When Cs₂Mn₂V₃O₁₁ in Cm, monoclinic is calculated with r²SCAN+U, the net spin moment is 0.00 μB/atom.
We ran r2SCAN on CsCuF₅ in Cmc2₁, orthorhombic and found that its net spin moment is 0.14 μB/atom.